Li4OI2 (I4/mmm)
functional: GGA-PBEsol
electron effective mass: 0.65 m_e

Sr3Ti2SnO9 (P4/mmm)
functional: r²SCAN
electron effective mass: 0.67 m_e

YScGaN3 (P3m1), +1% uniaxial strain along [11-20]
functional: revPBE
remark: doubtful
electron effective mass: 0.35 m_e

ordered In1.5Ga0.5O3 (R3)
functional: GGA-PBE
electron effective mass: 0.15 m_e

GaBAs2 (P-4m2)
functional: TASK
electron effective mass: 0.24 m_e

ordered Rb0.4K0.6Cl (C2/m), +2.4% biaxial strain in the (010) plane, other dimensions held
functional: GGA-PBEsol
electron effective mass: 0.38 m_e

Mg5Zn2O7 (C2/m), +4.5% uniaxial strain along [010], other dimensions held
functional: GGA-PBEsol
electron effective mass: 0.29 m_e

Na2AgBi3S6 (C2/m), +0.5% biaxial strain in the (001) plane
functional: DFT-LDA
electron effective mass: 0.21 m_e

AlGaHfMoO8 (Cm), +1.2% biaxial strain in the (010) plane
functional: vdW-DF-C09
remark: doubtful
electron effective mass: 2.19 m_e

TaNb2SbO10 (Pm)
functional: optB86b-vdW
electron effective mass: 0.69 m_e

cotunnite hafnia (Pnma), at 4.5 GPa
functional: GGA-PBEsol
electron effective mass: 0.83 m_e

CaSrTi2O6 (P4/mmm)
functional: GGA-PBEsol
electron effective mass: 0.52 m_e

rock-salt MgSe (Fm-3m)
functional: r²SCAN
electron effective mass: 0.30 m_e

PbZnO2 (P4mm), +1.2% uniaxial strain along [110]
functional: DFT-LDA
remark: doubtful
electron effective mass: 0.75 m_e

CuAu-I Al0.5In0.5As, +0.8% uniaxial strain along [110]
functional: GGA-PBE
electron effective mass: 0.06 m_e

Sb2CO5 (Imm2), at 4.5 GPa
functional: DFT-LDA
electron effective mass: 0.55 m_e

Sr2HfTiO6 (P4mm)
functional: GGA-PBEsol
remark: doubtful
electron effective mass: 0.63 m_e

Zn2ZrTiO6 (C2/m)
functional: GGA-PBE
electron effective mass: 1.24 m_e

Ba3Zr2SnO9 (Cmmm), at 10 GPa
functional: GGA-PBE
electron effective mass: 0.85 m_e

NaPAsI (P4mm)
functional: PBEsol+SOC
electron effective mass: 0.26 m_e

Al2ZrO5 (Cmcm), +2.25% shear strain between [100] and [001]
functional: GGA-PBEsol
remark: doubtful
electron effective mass: 1.52 m_e

LuYIn2O6 (Imm2)
functional: DFT-LDA
electron effective mass: 0.36 m_e

aluminum niobate (Pbcn), +2.4% biaxial strain in the (001) plane
functional: r2SCAN+D3(BJ)-ATM
electron effective mass: 1.12 m_e

Lu2TaNbO8 (P2)
functional: GGA-PBE
electron effective mass: 3.90 m_e

SnTi3S8 (P-4)
functional: r²SCAN
electron effective mass: 1.54 m_e

vacancy-ordered double perovskite Cs2PtCl6 (Fm-3m), -0.5% uniaxial strain along [111]
functional: DFT-LDA
electron effective mass: 0.78 m_e

SnPt2S2Te3Se, atomically thin sheet, +1.2% uniaxial strain along a shortest lattice vector
functional: vdW-DF-cx
electron effective mass: 1.04 m_e

W2Mo2S3Se5 (P3m1)
functional: GFN1-xTB (tight binding)
electron effective mass: 0.96 m_e

Si2GeO6 (C222), -2% biaxial strain in the (100) plane
functional: GGA-PBEsol
electron effective mass: 0.54 m_e

KTlCl2 (P-3m1), on the lattice of KTlBr2
functional: PW91
electron effective mass: 0.48 m_e

lithium bromide (P63/mmc)
functional: WC
electron effective mass: 0.33 m_e

PbCaHf2O6 (P4/mmm)
functional: GGA-PBE
electron effective mass: 0.62 m_e